Calculated properties

| Crystal | System | Functional | Remark | Total electron-impact ionization cross section at 100 eV [Å²] | Total electron-impact ionization cross section at 200 eV [Å²] | Total electron-impact ionization cross section at 500 eV [Å²] | Total electron-impact ionization cross section at 1000 eV [Å²] |
|---|---|---|---|---|---|---|---|
| gaseous AsCl2Br | name: bromodichloroarsine | binary-encounter-Bethe (BEB) theory on G0W0 levels//ωB97X-D3(BJ) | not checked against measurements | 13.8 | 10.4 | 5.83 | 3.47 |
| gaseous SiCl3(NSi2H6) | name: trichloro(disilylamino)silane | binary-encounter-Bethe (BEB) theory on G0W0 levels//ωB97X-D3(BJ) | not checked against measurements | 21.8 | 16.6 | 9.42 | 5.62 |
| gaseous CuO2 | name: copper dioxide | binary-encounter-Bethe (BEB) theory on G0W0 levels//ωB97X-D3(BJ) | not checked against measurements; a ground state's spin is unsure | 6.37 | 5.97 | 4.15 | 2.73 |
| gaseous SiCl4(NHMe2) | name: tetrachloro(dimethylamine)silicon | binary-encounter-Bethe (BEB) theory on G0W0 levels//ωB97X-D3(BJ) | not checked against measurements | 24.2 | 18.7 | 10.7 | 6.45 |